r²SCAN+rVV10 predicts that Mg8Cd16Zn7CrSe32 (C2) has a mean atomic volume of 26.2 Å^3/atom.

r²SCAN+rVV10 gives ZrGeTe4 (Cmc21) (temperature: 300) a r2SCAN BTE lattice thermal conductivity along c at 300 K of 2.69 W/m·K.

r²SCAN+rVV10 gives a (11-20)-oriented SnGe4Te4S surface (R3m) a surface energy per unit area of 0.49 J/m².

r2SCAN predicts that the (012) surface plane of yttrium molybdenum nitride YMoN2 (Pnma) has a work function φ of 3.66 eV.

r2SCAN gives Li3PS4 (lithium thiophosphate) (I-42m) a ΔHf of -1.07 eV atom⁻¹.

the study of a defect in HSE06 (with r²SCAN's lattice and size correction) predicts that a titanium-for-calcium substitution (Ti_Ca) in wollastonite (calcium metasilicate) (P-1) has a donor ionisation energy EC − ED calculated with HSE06 of 2.12 eV and a HSE06 ionization energy of the deepest defect level, measured from the nearer band edge of 2.23 eV.

r²SCAN+rVV10 gives Sr3Ag4Sn4 intermetallic (Immm) a mean atomic volume of 25.8 Å^3/atom.

r2SCAN predicts that the gadolinium hafnium nitride GdHfN2 (R-3m) has a mean atomic volume of 13.2 Å^3/atom.

r2SCAN predicts that the (211) surface plane of TiTaTc2 intermetallic (Fm-3m) has a work function φ of 3.94 eV.

r2SCAN gives the titanium nickel germanide TiNiGe (Pnma) a modulus of elasticity in shear of 92 GPa and a Young modulus of 234 GPa.

r2SCAN gives TaNi5Cu2 intermetallic (I4/mmm) a bulk modulus of 213 GPa.

r2SCAN gives a helium interstitial defect (He_i) in Pd9GaSn2 intermetallic (I4mm) a relaxation volume Ω_rel of an interstitial helium atom of 12.9 Å3 and a change in total cell magnetisation on addition of one helium atom of 0.00 μB.

r²SCAN+rVV10 gives Cd4SeS3 (P-43m) a theoretical E_gap of 1.34 eV.

HSE06 gives SrGaP (Cmcm) a net magnetization of 0.00 μ_B/atom.

r²SCAN+rVV10 predicts that ScBC (Cmcm) has a net magnetization of 0.00 μ_B/atom.

optB86b-vdW predicts that InGeTe3 (R-3) has a ΔHf of -0.17 eV atom⁻¹.

r2SCAN predicts that LiInGeO4 (Pnma) has a Wulff shape elongation of 1.17, a particle flatness (Wulff model) of 1.07, a largest {hkl} Wulff area fraction of 29 %, a Wulff-shape surface energy Σγ_hkl A_hkl/ΣA_hkl of 1.123 J/m², a formation energy E_f of 5 nm NPs of -1.872 eV atom⁻¹ and a sphericity (Wulff construction) of 0.93.

the study of doping limits (r²SCAN+rVV10, against HSE06's band edges) predicts that Bi4SiSe7 (P-3m1) has a depth of the n-type pinning level below the bottom of the conduction band of 1.54 eV and a p-type Fermi-level pinning energy above the valence-band maximum of 2.14 eV.

r2SCAN predicts that Ba2TbNbO6 (I4/m) has a density of 6.80 g/cm3.

PBEsol gives a (100)-oriented orthorhombic yttrium orthoaluminate surface a surface energy per unit area of 1.60 J/m².

r²SCAN+rVV10 predicts that half-Heusler LiMgP (F-43m) has a ΔHf of -0.89 eV atom⁻¹.

PBE0 gives Ca7YF16 (Fm-3m) a largest site-resolved magnetic moment of 0.30 μB, a μ_0M_s of 0.00 T and an energy gain of the FM state over the most stable alternative spin configuration of -1 meV per magnetic atom.

r2SCAN predicts that Zr9O2N4 (C2/m) has a ΔHf of -1.75 eV atom⁻¹.

PBEsol gives the gold silicide AuSi (Cmcm) (compare: mixture) a GGA-PBEsol atomic volume of 21.73 Å^3/atom and a formation energy calculated with the PBEsol functional of -0.054 eV atom⁻¹.

r2SCAN gives BaAgBi intermetallic (P63/mmc) a density of 7.50 g/cm3, an E_hull (compound itself excluded from the hull) of -69 meV atom⁻¹, a cohesion energy of 3.19 eV atom⁻¹ and a density of states at the Fermi level of 0.00 per eV per atom.

r2SCAN gives Sm3Ni3Sb4 (I-43d) a ΔHf of -0.89 eV atom⁻¹.

r²SCAN+rVV10 gives the (201) surface plane of lanthanum gold antimonide LaAuSb2 (P4/nmm) a work function φ of 4.07 eV.

r2SCAN predicts that the vanadium gallium germanide V12Ga3Ge (Pmmm) has a largest site-resolved magnetic moment of 0.56 μB, a μ_0M_s of 0.30 T, a magnitude of the spin polarisation of the Fermi-level density of states of 30 % and an energy gain of the FM state over the most stable alternative spin configuration of 17 meV per magnetic atom.

HSE06 gives orthorhombic tin tungstate a theoretical smallest valence-to-conduction band separation at the same k-point of 2.15 eV and a theoretical fundamental gap including spin–orbit effects of 2.05 eV. As measured, SnWO4 (Pnna) has a band gap of 1.7 eV (α (orthorhombic), indirect, approximate). As measured, SnWO4 (β, P213) has an optical gap of 2.91 eV (powder, microcubes).

r2SCAN predicts that the (111) surface of Bi2MoO6 (Cmce) (remark: perhaps lowered by a distortion) has a surface energy per unit area of 0.54 J/m².

r²SCAN+rVV10 gives a (11-1)-oriented KTe2F9 surface (P-1) a surface energy per unit area of 0.24 J/m².

r2SCAN predicts that an isolated S impurity in zirconium titanium nitride ZrTi3N4 (Cmmm) has a ΔH_sol(S on N site) of -0.48 eV, a solution energy of S on the N site at saturation of 2.26 eV and a relaxation volume of S on the N site of 11.2 Å3.